DFT results

Cs4HgBr3 [P4/mmm] | r²SCAN+rVV10 | net spin moment: 0.0 Bohr magnetons per atom
Bi$_{2}$O$_{3}$ [#205], ion: Cu, by: interstitial, directions: 1 | a learned potential (on structures that it relaxed and DFT didn't) | ML-potential diffusion barrier for interstitial copper along the most favourable path: 0.76 eV
Co$_{5}$Ge [#164], (11$\bar{2}$0) facet | r²SCAN | E$_{surf}$: 1.9 J m⁻²
CoO [#166] | r²SCAN (remark: the magnetic order is undecided) | net spin moment: 0.5 Bohr magnetons per atom
LiLa$_{2}$SbO$_{6}$ [#14] | r²SCAN | formation energy: -2.9 eV per atom
Ag15InSn7TcSe8S16 [P1] | r²SCAN | B$_{0}$: 50 GPa
BaMgIr [#129] | r²SCAN | net spin moment: 0.0 Bohr magnetons per atom
La$_{3}$MgO [#221] | r²SCAN+rVV10 | formation energy: -1.3 eV per atom
MoTeF10 [P21] | r²SCAN+rVV10 | atomic volume: 15 Å³/atom
Fe$_{3}$ZnC [#221] | OFR2 | calculated E$_{gap}$: 0.0 eV
Mo$_{3}$Sb [#223], (211) facet | GGA-PBEsol | E$_{surf}$: 2.1 J m⁻²
CuZn$_{2}$O$_{3}$ [#44] | r²SCAN | net spin moment: 0.2 Bohr magnetons per atom
CoCu$_{2}$GaSb$_{2}$ [#24] | RPBE (remark: relaxed again to a volume 8% larger than its try's) | RPBE adsorption energy of H: -0.23 eV
Y$_{3}$Zr$_{7}$Pt$_{7}$Au$_{3}$Pb$_{7}$Sn$_{3}$ [#160] | r²SCAN+rVV10 | net spin moment: 0.0 Bohr magnetons per atom
Mg4Cd4Zn7GeSe16 [I-4] | HSEsol | calculated E$_{gap}$: 0.9 eV
Na$_{2}$La$_{2}$Ti$_{3}$O$_{10}$ [#139] | r²SCAN | calculated E$_{g}$ (direct): 2.72 eV [experiment: band gap = 3.5 eV (powder)]
TaW [#65] | r²SCAN | shear modulus G: 77 GPa | Young's modulus E: 210 GPa
Cs2CuVS4 [Fddd] | HSE06 | calculated E$_{gap}$: 2.3 eV
Mg$_{8}$InTe$_{6}$Se$_{3}$ [#1] | HSEsol | formation energy: -1.0 eV per atom
Ba$_{3}$In$_{2}$O$_{6}$ [#167] | HSE06 | calculated E$_{g}$ (direct): 4.30 eV | theoretical density: 6.70 g/cm3 | energy above the convex hull of competing phases: -18 meV atom⁻¹
ZnGeSe3 [P2221], As on Se's site | r²SCAN, against HSE06's band edges | position of the defect's donor level below E$_{CBM}$: 1.94 eV | acceptor ionization energy: 1.35 eV | depth ΔE of the deepest defect level from the closer of E$_{c}$ and E$_{v}$: 1.02 eV | defect-related photoluminescence (PL) peak energy: 1.12 eV | classical capture barrier height in the configuration coordinate diagram: 1.39 eV
Ni8OSe15 [P1] | HSE06 | calculated E$_{gap}$: 1.2 eV
Cs$_{2}$Pb$_{2}$O$_{3}$ [#2] | HSE06 | calculated E$_{g}$ (direct): 3.18 eV | calculated band gap in the presence of spin-orbit coupling: 3.08 eV | theoretical density: 4.97 g/cm3 | energy above the convex hull of competing phases: 39 meV atom⁻¹
Ta$_{2}$Ni$_{4}$Ir$_{3}$Al$_{6}$ [#160] | r²SCAN | formation energy: -0.7 eV per atom